Computed values

(0 1 0)-oriented O4 S1 Te1 surface (Ima2), thickness t = 12.3 Å
functional: DFT-PBEsol
electron affinity: 4.45 eV